Formula & Case & Theory & Remark & Result \\
\hline
H-covered 4H-SiC(0001) & reaction SiCl2(g) + H* → SiHCl2* (insertion in a surface bond) at a surface Si atom, A = 0.98 nm² per surface cell & ωB97M-V//r2SCAN+rVV10 with a CCSD(T) cluster correction & not checked against measurements & E$_a$ from the adsorbed state 0.83 eV; E$_{TS}$ − E(separated reactants) 0.56 eV; reverse barrier 1.83 eV; overall kinetic barrier (largest cumulative energy climb between any state and a later one) 0.83 eV \\
(OH + H)/Si$_{0.5}$Ge$_{0.5}$(100) (one Si–OH and one Ge–H per dimer, alternate sides of the row) & etch step (*Ge)(*GeH)(*Si)Si(OH) + HF(g) + HF(g) → (*Ge)(*GeH)SiF(OH) + *SiH + HF(g) (HF breaking the Si-Si back bond, with a second HF as the proton's relay), Si site with initial bond lengths Si–O 1.66 Å, Si–Si 2.36 Å, Si–Ge 2.40 and 2.47 Å, cleavage of the 2.36 Å bond, 1.22 nm² surface cell & r2SCAN+rVV10 & this method missed its lab check on barriers; one random arrangement of the alloy & E$_a$ (from the adsorbed state) 1.48 eV; energy of the transition state with respect to the infinitely separated reactants 0.02 eV; activation energy of the reverse reaction starting from the adsorbed products 1.46 eV \\
Si(110) surface with all other surface sites capped by H & reaction CH3* + H* → CH4(g) (recombinative desorption) at two top atoms that surface each other across a trough (Si-CH3 and Si-H), A = 1.25 nm² per surface cell & rev-vdW-DF2//r2SCAN+rVV10 & r2SCAN+rVV10 missed its lab check on barriers & activation energy from the start of the reaction path 2.77 eV; reverse reaction barrier relative to the adsorbed product state 0.88 eV \\
clean Si$_{0.75}$Ge$_{0.25}$(001)-(2×1) strained to Si (−1.0%) & reaction C (adatom) + Si (top layer) → C (top layer) + Si (adatom) (an adatom's exchange into the top layer), A = 2.36 nm² per surface cell & HSE06-D3(BJ)//r2SCAN+rVV10 & not checked against measurements; one random arrangement of the alloy & forward activation energy 0.97 eV; reverse barrier 1.26 eV \\